{"formula": "hexagonal Ag2EuLi3", "sg": "P6/mmm, #191", "xc": "r2SCAN", "volumetric mass density [g/cm3]": 5.13, "formation energy with respect to competing phases [meV per atom]": 6, "cohesive energy per atom [eV per atom]": 2.28, "total DOS at the Fermi energy [per eV per atom]": 0.51}
{"formula": "LiGdCuBr5", "sg": "I-4", "xc": "r²SCAN+rVV10", "volumetric mass density [g/cm3]": 4.70, "cohesive energy per atom [eV per atom]": 3.69}